crystal, space group, case, functional, cubic force at classical thermal amplitudes (% of harmonic), four-phonon share of heat-carrying phonon scattering in per cent, percentage of κ_lat carried by phonon coherences
NaMnSb, "P4/nmm, No. 129", at 300 K, r2SCAN, 22, 10, 2
Ba2MgIrO6, "Fm-3m, No. 225", at 600 K, r2SCAN, 24, 13, 8
Na2LiIrO4, "P2/m, No. 10", at 600 K, r2SCAN, 25, 20, 12
Sr3B2S6, "C2/c, No. 15", at 300 K, r2SCAN, 17, 8, 15